{"compound": "InSbO4", "space_group": "I41md", "method": "HSE", "calculated smallest direct band-gap energy Eg,dir [eV]": 2.27}